Computed values

According to one-shot HSE06 on r2SCAN+rVV10 orbitals and geometries, a substrate-free HfO₂ film with a thickness of 6 cation layers, cut parallel to the (100) plane of the polar Pca21 crystal (polar axis ∥ c, uncapped, 1×2 cell, Hf-site In doping in the surface cation plane, 2 In and 1 O vacancy per 51 Å²) (remark: the same calculation in r2SCAN+rVV10 missed its lab check; the doped film is only metastable; the doped film is only metastable with the dopants in the middle; includes a rearrangement of a face with the dopants in the middle) has an In segregation energy from the middle of the slab, negative values favourable of -0.677 eV per In.